DFT results

According to r²SCAN ΔSCF on r²SCAN+rVV10 geometries, an O atom (in C5MoO5; bonded to C; one of 2 alike) of the adsorbed product of the step Mo(CO)6 → Mo(CO)5* + CO* on clean Ta(110) surface (coverage 0.81 per nm²) (remark: not checked against measurements; the product may have lower forms) has an initial-state part of the O 1s shift (relative to O bonded to C in gaseous hexacarbonylmolybdenum, after adding the adsorbate-free surface's work function) of -0.35 eV.

At the DFT (r2SCAN) level, Mg on Si's site next to interstitial C in 4H-SiC (space group P63mc) (4H polytype, charge +1, Cs symmetry, local vibrational mode: the 8th highest of 8, in a phonon gap) shows a lesser of the fractional contributions to the mode kinetic energy from the 2 Si neighbours 2.54 Å away from the Mg of the defect of 0.04.

At the LAK on r²SCAN geometries level, a Zn atom (bonded to 4 O; 3.78 Å from the defect) at interstitial H (charge +1; as a hydroxyl; nearest metals Zn at 2.2 Å, Zn at 2.5 Å, In at 2.7 Å, In at 2.8 Å and Zn at 2.8 Å) in In-Zn-O in the amorphous phase (In:Zn at. ratio 1:3) (remark: such values missed their lab check; a learned potential made the glass) shows a C_Q(⁶⁷Zn) of 15.7 MHz.

According to HSE06//r²SCAN+rVV10, the silicon (111) surface, fully hydrogen-terminated with one H per top Si atom, after adsorbing 3.5 H per nm² (1.15 nm² cell) (remark: a rebuilt layer, which a real surface needn't reach; r2SCAN+rVV10 missed its lab check on level shifts) has a shift of the vacuum level from the unmodified surface, relative to the potential deep in the slab of 0.02 eV.